We ran LDA on the (10-10) face of LiSnS2 (R-3m) (4.3 Å thick) (remark: doubtful: it includes the strain energy of another functional's geometry) and found that its surface energy is 0.46 J/m2. When the (010) face of AgF2 (Pbcn) (5.3 Å thick) is calculated with PBEsol, the surface energy is 0.66 J/m2. We ran PBEsol on the (001) surface of Mo3Pt2N (P4132) (6.8 Å film) and found that its surface energy is 3.04 J/m2. We ran PET-OMAD-S (machine-learned potential) on the (100) face of Sc4AsS3 (I4/mmm) (5.2 Å thick) and found that its surface energy is 0.65 J/m2. When the (110) surface of Sc4Te4Se (C2/m) (3.8 Å film) is calculated with PBEsol, the surface energy is 0.67 J/m2. We ran PBEsol on the (100) face of Ca2Zn3 (P4/mbm) (10.6 Å thick) and found that its surface energy is 0.69 J/m2. We ran PBEsol on the (110) face of Ta4Rh (I4/m) (10.1 Å thick) and found that its surface energy is 3.60 J/m2. We ran r2SCAN on the (11-20) face of LaNi2In (R-3m) (6.6 Å thick) and found that its surface energy is 1.22 J/m2. When the (010) face of Ag2HgGeS3Te (Cm) (8.0 Å thick) is calculated with WC (remark: doubtful: it includes the strain energy of another functional's geometry), the surface energy is 0.34 J/m2. We ran HSE06 on the (11-20) surface of Mg4Pd3Au (R-3m) (4.5 Å film) (remark: doubtful: it includes the strain energy of another functional's geometry) and found that its surface energy is 1.03 J/m2. When the (001) surface of SrBiAs (Cmcm) (8.7 Å film) is calculated with r2SCAN+D3(BJ)+SOC (remark: doubtful: it includes the strain energy of another functional's geometry), the surface energy is 0.45 J/m2. When the (100) surface of Ta2AuAl (I4/mmm) (5.8 Å film) is calculated with HSE06 (remark: doubtful: it includes the strain energy of another functional's geometry), the surface energy is 2.48 J/m2. When the (100) face of CaLa2Ni2 (Cmmm) (8.3 Å thick) is calculated with MS-PBEl (remark: doubtful: it includes the strain energy of another functional's geometry), the surface energy is 0.74 J/m2. We ran PBEsol on the (10-10) surface of α-UO3 (P-3m1) (9.8 Å film) and found that its surface energy is 0.68 J/m2. When the (11-20) face of ordered In0.5Ga0.5As (R-3m) (9.6 Å thick) is calculated with PET-MAD-S 1.6 (machine-learned potential), the surface energy is 0.30 J/m2. When the (11-20) surface of FeIr2Pd (R-3m) (8.1 Å film) is calculated with PBEsol, the surface energy is 2.81 J/m2.